First-principles data

In₈Sn₃ (110) in C2/m, 13.0 Å film by r2SCAN (remark: doubtful) -> DOS near E_F (about ±0.2 eV) 0.424 states/eV per atom
Pd8CuIn2 in C2/m, (100) surface, 20.0 Å film by r2SCAN+SOC -> DOS near E_F (about ±0.2 eV) 0.504 states/eV per atom